Q: What does PET-OMat-S (machine-learned potential) give for WMoSi4 (P2) (+2% biaxial strain in the (001) plane)?
A: The energy relative to the unstrained structure is 14.40 meV atom⁻¹ and the mean in-plane stress (negative in compression) is 8.298 GPa.

Q: What does MACE-MPA-0 (machine-learned potential) give for SrCaGaTaO6 (I-4) (+1.2% biaxial strain in the (001) plane)?
A: The energy relative to the unstrained structure is 2.458 meV atom⁻¹ and the mean in-plane stress (negative in compression) is 2.603 GPa.

Task: estimate the PBE+D3(BJ) result for trigonal CuSb2GaTe5 (P3m1) (+3.6% biaxial strain in the (0001) plane, other dimensions held) (remark: doubtful).
Answer: energy relative to the unstrained structure 21.86 meV atom⁻¹

Task: estimate the PBE+D3 result for tetragonal GeSiS4 (I-4) (+1.5% uniaxial strain along [001]).
Answer: energy relative to the unstrained structure 0.342 meV atom⁻¹ and applied uniaxial stress (σ > 0 for tension) 0.305 GPa

Task: estimate the SevenNet-0 (machine-learned potential) result for orthorhombic W2MoO9 (Cmmm) (-1.5% uniaxial strain along [001]).
Answer: energy relative to the unstrained structure 5.929 meV atom⁻¹ and applied uniaxial stress (σ > 0 for tension) -9.020 GPa

Q: What does MACE-MPA-0 (machine-learned potential) give for rhombohedral TiHfCN (R3m) (+1.2% uniaxial strain along [1-100])?
A: The energy relative to the unstrained structure is 2.076 meV atom⁻¹ and the applied uniaxial stress (σ > 0 for tension) is 5.010 GPa.

Task: estimate the PET-MAD-S 1.6 (machine-learned potential) result for hexagonal MoWN2 (P-6m2) (+0.8% biaxial strain in the (10-10) plane).
Answer: energy relative to the unstrained structure 1.986 meV atom⁻¹ and mean in-plane stress (negative in compression) 4.249 GPa

Task: estimate the MACE-MPA-0 (machine-learned potential) result for tetragonal CoNiSi4 (I41/amd) (+0.8% uniaxial strain along [110]).
Answer: energy relative to the unstrained structure 0.497 meV atom⁻¹ and applied uniaxial stress (σ > 0 for tension) 1.532 GPa